DFT results

Ca2LaZn2Ga2 (R-3m, No. 166) by r²SCAN+SOC -> density of states within about 0.4 eV of the Fermi level 0.493 states/eV per atom
In2GaTe2Se (C2) by TM -> density of states within about 0.4 eV of the Fermi level 0.390 states/eV per atom
Y2Pt3CuGa4 (P-4m2, No. 115), neutral yttrium interstitial (Y_i), 30-atom cell by r²SCAN+SOC -> density of states within about 0.4 eV of the Fermi level 0.445 states/eV per atom
Cr3PdN (Pm-3m, No. 221) by rMS-RPBEl (remark: not the ground state; doubtful) -> density of states within about 0.4 eV of the Fermi level 1.194 states/eV per atom
Zr4Ta2C5 (C2/m, No. 12), substitutional germanium impurity at the carbon site (GeC) (site 2 of 3), 1 in 15 by GGA-PBEsol -> density of states within about 0.4 eV of the Fermi level 0.302 states/eV per atom
TaW3Se8 (Imm2, No. 44), substitutional arsenic impurity at the selenium site (AsSe) (site 4 of 4), 1 in 16 by vdW-DF2 -> density of states within about 0.4 eV of the Fermi level 0.307 states/eV per atom
fluorite-type AuIn2, substitutional molybdenum impurity at the gold site (MoAu), 1 in 8 by HSE06 -> density of states within about 0.4 eV of the Fermi level 0.337 states/eV per atom
full-Heusler Co2MnGa, substitutional aluminum impurity at the manganese site (AlMn), 1 in 8 by LDA -> density of states within about 0.4 eV of the Fermi level 0.720 states/eV per atom, spin polarisation near the Fermi level 56.82 %, net spin moment of the cell 28.61 μB, largest spin moment on one atom 2.584 μB
LaFe4Cu3O12 (Im-3), neutral Cu vacancy, 40-atom cell by GGA-PBEsol -> density of states within about 0.4 eV of the Fermi level 0.528 states/eV per atom, spin polarisation near the Fermi level -16.83 %, net spin moment of the cell 20.71 μB, largest spin moment on one atom 2.178 μB
MgLa2Al (P4/mmm, No. 123), substitutional silicon impurity at the aluminum site (SiAl), 1 in 8 by rev-vdW-DF2 -> density of states within about 0.4 eV of the Fermi level 0.896 states/eV per atom
PdPtSn (P21/m) by mBEEF -> density of states within about 0.4 eV of the Fermi level 0.254 states/eV per atom
Ca2Pt4ZnSi3 (P-4m2), neutral Pt vacancy (site 2 of 3), 40-atom cell by WC -> density of states within about 0.4 eV of the Fermi level 0.483 states/eV per atom
Sr4Zn2AlSi5 (P-6m2, No. 187) by GGA-PBEsol -> density of states within about 0.4 eV of the Fermi level 0.400 states/eV per atom
NbIr2Rh (P4/mmm, No. 123), substitutional zirconium impurity at the niobium site (ZrNb), 1 in 8 by r²SCAN+SOC -> density of states within about 0.4 eV of the Fermi level 0.448 states/eV per atom
Ti5In2N3 (R-3m) by LDA -> density of states within about 0.4 eV of the Fermi level 0.529 states/eV per atom
ZrTi3CrC5 (R3m, No. 160), neutral zirconium-on-chromium antisite (ZrCr), 40-atom cell by GGA-PBEsol -> density of states within about 0.4 eV of the Fermi level 0.282 states/eV per atom, spin polarisation near the Fermi level -1.67 %, net spin moment of the cell 1.268 μB, largest spin moment on one atom 0.367 μB
Pt3Ag (I4/mmm, No. 139) by BEEF-vdW -> density of states within about 0.4 eV of the Fermi level 1.148 states/eV per atom
Y3Si2 (P4/mbm, No. 127) by MS-PBEl -> density of states within about 0.4 eV of the Fermi level 0.755 states/eV per atom
Hf3Co3Ga (Cmcm, No. 63), neutral cobalt vacancy defect (VCo) (9-fold site), 42-atom cell by GGA-PBEsol -> density of states within about 0.4 eV of the Fermi level 0.865 states/eV per atom
TiCuAl2 (P1, No. 1), neutral copper-on-aluminum antisite (CuAl) (next to 9 Al and 3 Cu), 36-atom cell by GGA-PBEsol -> density of states within about 0.4 eV of the Fermi level 0.666 states/eV per atom
Ti3CrN4 (Pmmm) by HSE06 -> density of states within about 0.4 eV of the Fermi level 0.261 states/eV per atom, spin polarisation near the Fermi level -4.85 %, largest spin moment on one atom 2.465 μB
WCr2 (Fd-3m, No. 227) by r²SCAN -> density of states within about 0.4 eV of the Fermi level 1.201 states/eV per atom
HfTa2Ge2 (P4/mbm, No. 127), substitutional antimony impurity at the germanium site (SbGe), 1 in 12 by HSE06 -> density of states within about 0.4 eV of the Fermi level 0.325 states/eV per atom
TiTaC (R3m, No. 160) by GGA-PBEsol -> density of states within about 0.4 eV of the Fermi level 0.657 states/eV per atom
SnSi3 (P3m1), Sb substituting for Si (site 3 of 9), 1 in 27 by TM -> density of states within about 0.4 eV of the Fermi level 0.186 states/eV per atom
B2 PdMg by r²SCAN -> density of states within about 0.4 eV of the Fermi level 0.369 states/eV per atom, elastic constant C11 99.28 GPa, elastic constant C12 107.4 GPa, elastic constant C44 62.47 GPa
IrAl3 (P63/mmc, No. 194), substitutional antimony impurity at the iridium site (SbIr), 5.56% Sb by EV93 -> density of states within about 0.4 eV of the Fermi level 0.246 states/eV per atom
Hf2ZrW3N6 (P3, No. 143) by HSE06 -> density of states within about 0.4 eV of the Fermi level 0.109 states/eV per atom
MgIn12Sn3 (P4/mmm), neutral In vacancy (site 1 of 5), 32-atom cell by r²SCAN+rVV10 -> density of states within about 0.4 eV of the Fermi level 0.427 states/eV per atom
NiSi (Pmmn, No. 59), substitutional magnesium impurity at the nickel site (MgNi), 1 in 16 by r²SCAN+rVV10 -> density of states within about 0.4 eV of the Fermi level 0.322 states/eV per atom
Pd2NiAu3Sn6 (C2/m, No. 12) by OFR2 -> density of states within about 0.4 eV of the Fermi level 0.402 states/eV per atom
Ca6InO8 (Fm-3m, No. 225) by r²SCAN -> density of states within about 0.4 eV of the Fermi level 0.612 states/eV per atom